{"compound": "Ba4Ir2O9", "space_group": "P-3m1", "system": "double counting: fixed, bands: pbesol, kelvin: 600", "method": "PBEsol+DMFT at 600 K with a fixed double counting", "share of the density of states projected onto magnetic ions at the poorer gap edge in dynamical mean-field theory (0 if there is no gap or a wide band sets it) [%]": 0.00}